Simulation summary

r²SCAN on HSE06 geometries gives a complex of substitutional C and substitutional Zn in Si (silicon) (charge 0, spin 1, about C3v symmetry, nucleus: Si with 4 Si at 2.35 to 2.37 Å, 2.35 Å from the atom with the most spin, mean of 6 alike) a net spin on the atom (in its Voronoi cell) of 0.040 electrons.